Computed values

amorphous InGaZnO4 (cooled at 270 K/ps), O atom (bonded to 1 In and 3 Ga; 3.68 Å from the defect) at an O vacancy holding one H (charge -1; as H on metal; the missing O was bonded to 1 In, 1 Ga and 1 Zn; nearest metals Zn at 1.5 Å, Ga at 2.0 Å, In at 2.8 Å, In at 3.2 Å and Ga at 3.3 Å) by r²SCAN (remark: not checked against measurements; a learned potential made the glass; it may ionize in a larger cell; metals trap two of the electrons, and in HSE06 such forms are almost never as stable as charge +1; without the cell's charged background, about 0.2 eV higher per unit of positive charge; with the core hole its sign may differ) => O 1s BE shift (initial state only) vs. mean O BE of the defect-free film -0.14 eV, change in the atom's initial-state O 1s binding energy on introducing the defect 0.13 eV
non-crystalline In–Ga–Zn oxide with [In]:[Ga]:[Zn] = 3:2:1, O atom (bonded to 1 In and 2 Ga; 2.59 Å from the defect) at an O vacancy holding one H (charge -1; as H on metal; the missing O was bonded to 3 In and 1 Ga; nearest metals Ga at 2.0 Å, In at 2.3 Å, In at 2.3 Å, In at 2.8 Å and Zn at 3.5 Å) by r²SCAN (remark: not checked against measurements; a learned potential made the glass; it may ionize in a larger cell; metals trap two of the electrons, and in HSE06 such forms are almost never as stable as charge +1; includes a lasting rearrangement of the glass; without the cell's charged background, about 0.2 eV higher per unit of positive charge; with the core hole its sign may differ) => O 1s BE shift (initial state only) vs. mean O BE of the defect-free film -0.33 eV, change in the atom's initial-state O 1s binding energy on introducing the defect 0.27 eV
amorphous In-Ga-O with In:Ga = 1:2, O atom (bonded to 2 In and 1 Ga; 2.77 Å from the defect) at interstitial H (charge +1; as a hydroxyl; nearest metals Ga at 2.3 Å, In at 2.5 Å, In at 2.5 Å, Ga at 2.7 Å and Ga at 2.9 Å) by r²SCAN (remark: not checked against measurements; a learned potential made the glass; without the cell's charged background, about 0.2 eV higher per unit of positive charge; with the core hole its sign may differ) => O 1s BE shift (initial state only) vs. mean O BE of the defect-free film -0.40 eV, change in the atom's initial-state O 1s binding energy on introducing the defect 0.17 eV
amorphous In-Ga-Zn oxide (In:Ga:Zn = 1:1:2), O atom (bonded to 2 In, 1 Ga and 1 Zn; 3.23 Å from the defect) at interstitial H (charge +1; as a hydroxyl; nearest metals Ga at 2.4 Å, Zn at 2.6 Å, Zn at 2.8 Å, Ga at 2.8 Å and In at 3.0 Å) by r²SCAN (remark: not checked against measurements; a learned potential made the glass; without the cell's charged background, about 0.2 eV higher per unit of positive charge; with the core hole its sign may differ) => O 1s BE shift (initial state only) vs. mean O BE of the defect-free film -0.04 eV, change in the atom's initial-state O 1s binding energy on introducing the defect 0.24 eV
amorphous In-Zn-O with In:Zn = 1:3, O atom (bonded to 1 In and 3 Zn; 3.42 Å from the defect) at an O vacancy holding one H (charge +1; as H on metal; the missing O was bonded to 1 In and 3 Zn; nearest metals Zn at 2.0 Å, Zn at 2.0 Å, In at 2.4 Å, Zn at 2.4 Å and Zn at 3.2 Å) by r²SCAN (remark: not checked against measurements; a learned potential made the glass; without the cell's charged background, about 0.2 eV higher per unit of positive charge; with the core hole its sign may differ) => O 1s BE shift (initial state only) vs. mean O BE of the defect-free film 0.09 eV, change in the atom's initial-state O 1s binding energy on introducing the defect 0.05 eV